When a Va_O× center (3-fold site) in KHfO3 [No. 12] (40-atom cell, from the pure elements) is calculated with r2SCAN+D3(BJ), the defect formation energy is 7.04 eV. We ran DFT-LDA on InPbClI2 [No. 63] and found that its conduction-band effective mass is 0.40 m_e. We ran hybrid DFT (HSE06) on the (100) surface plane of Sr3AsSb [No. 59] (4.7 Å film) and found that its calculated Eg^dir is 0.504 eV. When the (100) surface plane of K2PtH4 [No. 136] (5.6 Å film) is calculated with DFT-LDA, the calculated Eg^dir is 3.096 eV. We ran DFT (PBEsol) on a Sb_Pb center (site 2 of 3) in Pb3SnS4 [No. 11] (1 in 12) and found that its ΔE_sub is 1.14 eV. When an Ir_Pd center in Cu3Au-type PdCu3 (1 in 8) is calculated with SCAN+rVV10, the electronic density of states near the Fermi level (within about 0.4 eV) is 0.458 states/eV per atom. We ran DFT (PBEsol) on As substituting for In in L12 Pt3In [Pm-3m] (25% As) and found that its electronic density of states near the Fermi level (within about 0.4 eV) is 0.565 states/eV per atom. When a 2D form of HfSeTe [No. 8] (2 layers) is calculated with r2SCAN+D3(BJ), the ionization potential is 4.95 eV. We ran HISS on the (10-10) surface of Pd7Cu4Ga [P-3m1] (7.3 Å film) (remark: doubtful: it includes the strain energy of another functional's geometry) and found that its surface energy per unit area is 1.49 J/m^2. When an O_N center in Co3CdN [No. 221] (1 in 7) is calculated with hybrid DFT (HSE06) (remark: doubtful: the cells may be in different spin or electronic states, so their differences needn't come from the stated change), the net spin magnetization integrated over the cell is 31.81 μ_B and the largest local spin magnetic moment μ_spin is 1.602 μ_B. We ran DFT (r2SCAN) on a S_N center (next to 3 Sc and 3 Ti) in Sc2Ti2N3 [No. 2] (1 in 15) and found that its unit cell dimension a is 3.159 angstrom, its b lattice parameter is 5.337 angstrom, its length of lattice vector c is 5.541 angstrom, its average of the 6 shortest interatomic distances from the doping site is 2.337 angstrom and its volumetric strain based on volume per atom is 2.834 %. When the (010) surface of Al5P3As2 [Cm] (7.8 Å film) is calculated with PBEsol+D3(BJ) (remark: doubtful: it includes the strain energy of another functional's geometry), the surface energy per unit area is 1.15 J/m^2. When the (010) surface plane of Ga2AlPAs2 [No. 44] (7.9 Å film) is calculated with PET-OMat-S (machine-learned potential), the surface energy per unit area is 0.65 J/m^2. We ran r2SCAN+SOC on the (11-20) surface plane of NaZrS2 [No. 166] (3.6 Å film) and found that its electronic density of states near the Fermi level (within about 0.2 eV) is 0.903 states/eV per atom. When Mo substituting for V in MgVO3 [Cmcm] (1 in 6) is calculated with DFT (r2SCAN), the net spin magnetization integrated over the cell is 5 μ_B and the largest local spin magnetic moment μ_spin is 0.807 μ_B. We ran DFT (r2SCAN) on the (11-20) surface plane of LaCo2 [No. 191] (5.8 Å film) and found that its electronic density of states near the Fermi level (within about 0.2 eV) is 0.509 states/eV per atom, its spin polarization near the Fermi level is -36.34 % and its largest local spin magnetic moment μ_spin is 1.794 μ_B. When the (0001) surface of Hf6In2N [P-3m1] (15.3 Å film) is calculated with hybrid DFT (HSE06) (remark: doubtful: it includes the strain energy of another functional's geometry), the surface energy per unit area is 1.84 J/m^2. We ran HSEsol on a Va_Si× center (site 1 of 3) in TiRu6Si5 [No. 12] (36-atom cell) and found that its electronic density of states near the Fermi level (within about 0.4 eV) is 0.154 states/eV per atom. We ran DFT (PBEsol) on Ba4BO7 [No. 1] (far pair) and found that its net spin magnetization integrated over the cell is 1.926 μ_B and its largest local spin magnetic moment μ_spin is 0.073 μ_B. We ran r2SCAN-L on a Si_Al center in In2AlAs3 [No. 4] (1 in 4) and found that its calculated largest energy gap near the Fermi level is 0.390 eV and its calculated energy gap between occupied and unoccupied states is 0.000 eV. When the (100) surface plane of Cd4ZnS5 [No. 44] (6.1 Å film) is calculated with PET-OMAD-S (machine-learned potential), the surface energy per unit area is 0.45 J/m^2. We ran HSEsol on the (110) surface plane of eta-Mn3N2 (4.0 Å film) (remark: not the ground state; doubtful: it includes the strain energy of another functional's geometry) and found that its surface energy per unit area is 0.80 J/m^2. We ran hybrid DFT (HSE06) on an Y_Zn× center in Y3ZnGa2 [No. 164] (36-atom cell, from the pure elements) (remark: doubtful: it includes the strain energy of another functional's geometry) and found that its defect formation energy is 1.82 eV. When a Se_B center in KB6 [No. 221] (1 in 24) is calculated with DFT (r2SCAN), the ΔE_sub is -0.09 eV.